- calcite-type iron borate, temperature: 300, grain: 20: r2SCAN+U four-phonon scattering fraction for heat-carrying modes at 300 K from the Boltzmann transport equation with r2SCAN+U 3.7 %, MFP above which phonons contribute half of κL at 300 K from the Boltzmann transport equation with r²SCAN+U 36.5 nm
- Zr3S4 in I4132: r2SCAN mean atomic volume 19.7 Å^3/atom
- Ga3Si6P3N16 in P1: r2SCAN, quasi-harmonic to first order r²SCAN linear thermal expansion coefficient αc at 300 K 1.7 ppm/K
- ScTiN₂ in C2/m: r2SCAN electrical resistivity of a square nanowire 8 nm wide at 300 K (r2SCAN, with any SOC correction) 29.7 μΩ cm, Drude relaxation time at 300 K (r2SCAN, with any spin-orbit correction) 10.1 fs, phonon-limited resistivity at 77 K from the Ziman formula (r2SCAN, including any spin-orbit correction) 1.02 μΩ cm, plasma frequency (r2SCAN, with any SOC correction) 5.11 eV, phonon-limited TCR at 300 K 0.475 % per K, ratio of worst-direction to best-direction resistivity in r2SCAN, after any SOC correction 1.34
- YZn₁₂ in I4/mmm, element: Y: a learned potential, harmonic, on a structure that the potential relaxed and DFT didn't MLIP-predicted lowest ω_opt(Γ) (< 0 if imaginary) 69 1/cm, maximum phonon frequency at Γ from a machine-learned interatomic potential (no NAC) 258 1/cm, lowest phonon frequency at cell-doubling wavevectors from a machine-learning potential (negative if imaginary) 52 1/cm, largest imaginary phonon frequency from a machine-learning potential (given as negative, 0 if none) 0 1/cm, maximum phonon frequency (machine-learning potential) 277 1/cm, average vibrational frequency calculated with a machine-learned force field 133 1/cm
- Mn₂CoB in Pnma: r2SCAN shear elastic modulus 95 GPa, E-modulus 228 GPa
- Cd4TeSe3 in P-43m: r2SCAN+rVV10 computed VBM–CBM gap 0.91 eV
- LiPdCrO₄ in Imma: r2SCAN+U net spin moment 0.00 μB/atom
- (SF₃)(BF₄) (trifluorosulfonium tetrafluoroborate) in P6₃mc: HSE06+D3 computed minimum direct band gap 7.96 eV, ρ_calc 1.97 g/cc, formation energy ΔEcp relative to the most competing phases 9 meV atom⁻¹
- La₅Rh₃ in Pnma: r2SCAN shear elastic modulus 8 GPa, E-modulus 23 GPa
- BeP₂N₄ (beryllium phosphorus nitride) in I4̄2d, temperature: 300: Boltzmann equation in the hybrid HSE06 direction-averaged lattice thermal conductivity κ_lat at 300 K from the HSE06 phonon BTE 160.25 W m-1 K-1, HSE06 lattice thermal conductivity along the least conductive direction at 300 K 158.9 W m-1 K-1, max-to-min anisotropy ratio of the phonon thermal conductivity at 300 K from HSE06 BTE calculations 1.03, avg. phonon linewidth/frequency (300 K, BTE, HSE06) 0.20 %, relative coherence contribution to the lattice thermal conductivity at 300 K (BTE, HSE06) 0.00 %
- LaO(O₂) in Cmcm: r2SCAN with the gap of HSE06, with independent particles extinction coefficient κ of the film at a wavelength of 365 nm 0.19, film refractive index at 365 nm 1.61
- LaPtSi₂(100) slab in Cmcm: r2SCAN specific surface energy 1.43 J m⁻²
- Nb₆Si₅(251) slab in Ibam: r2SCAN specific surface energy 2.21 J m⁻²
- HfNbAs in Pnma, spin-orbit: if heavy: the bands' velocities (r2SCAN, with PBEsol's spin-orbit correction) plasma frequency (r2SCAN, with any SOC correction) 2.99 eV
- BaSn₃S₄ in Pm: HSE06 computed VBM–CBM gap 1.26 eV